Computed values

According to HSE06 hybrid DFT, chalcopyrite ZnSiAs2 has a hole Fermi surface complexity factor (HSE06) of 0.9, a HSE06 hole effective mass along the lightest direction of 0.28 m_0, a HSE06 hole effective mass along the heaviest direction of 0.42 m_0, a smallest HSE06 direct gap between the top two valence bands near the band edge of 0.05 eV, an assured Nv*K* for holes (HSE06) of 0.9 and an assured HSE06 hole DOS effective mass of 0.34 m_0. At the HSE06 hybrid DFT level, defect chalcopyrite ZnAl2Se4 shows a hole Fermi surface complexity factor (HSE06) of 2.2, a HSE06 hole effective mass along the lightest direction of 1.09 m_0, a HSE06 hole effective mass along the heaviest direction of 1.11 m_0, a smallest HSE06 direct gap between the top two valence bands near the band edge of 0.00 eV, an assured Nv*K* for holes (HSE06) of 2.2 and an assured HSE06 hole DOS effective mass of 1.89 m_0. According to HSE06 hybrid DFT, chalcopyrite MgSiP2 has a hole Fermi surface complexity factor (HSE06) of 0.9, a HSE06 hole effective mass along the lightest direction of 0.34 m_0, a HSE06 hole effective mass along the heaviest direction of 0.61 m_0, a smallest HSE06 direct gap between the top two valence bands near the band edge of 0.25 eV, an assured Nv*K* for holes (HSE06) of 0.9 and an assured HSE06 hole DOS effective mass of 0.46 m_0. According to HSE06 hybrid DFT, AgAl3As2Te2 [Cmm2] has a hole Fermi surface complexity factor (HSE06) of 1.0, a HSE06 hole effective mass along the lightest direction of 0.50 m_0, a HSE06 hole effective mass along the heaviest direction of 0.88 m_0, a smallest HSE06 direct gap between the top two valence bands near the band edge of 0.03 eV, an assured Nv*K* for holes (HSE06) of 1.0 and an assured HSE06 hole DOS effective mass of 0.60 m_0.